Calculated properties

hybrid DFT (HSE06) gives Os on Hf's site in monoclinic HfO2 [P21/c] (charge -1, spin 1/2, about C1 symmetry, nucleus: O with 3 Hf at 2.13 to 2.24 Å and 1 Os at 2.21 Å, 2.21 Å from the atom with the most spin) an oxygen-17 hyperfine interaction tensor eigenvalue closest to zero of -2.44 MHz, an oxygen-17 hyperfine interaction tensor eigenvalue with the middle absolute value of -3.32 MHz, a largest-magnitude principal value of the ¹⁷O hyperfine tensor of -9.39 MHz and a core spin-polarisation contribution to A$_{iso}$(¹⁷O) of 0.55 MHz. hybrid DFT (HSE06) gives substitutional Tc on the Al site (Tc$_{Al}$) in alpha-Al$_{2}$O$_{3}$ [R-3c] (charge -1, spin 1/2, about C3 symmetry, nucleus: O with 3 Al at 1.79 to 1.92 Å and 1 Tc at 2.07 Å, 2.07 Å from the atom with the most spin, mean of 3 alike) an oxygen-17 hyperfine interaction tensor eigenvalue closest to zero of 0.66 MHz, an oxygen-17 hyperfine interaction tensor eigenvalue with the middle absolute value of 1.66 MHz, a largest-magnitude principal value of the ¹⁷O hyperfine tensor of -8.93 MHz and a core spin-polarisation contribution to A$_{iso}$(¹⁷O) of 1.46 MHz.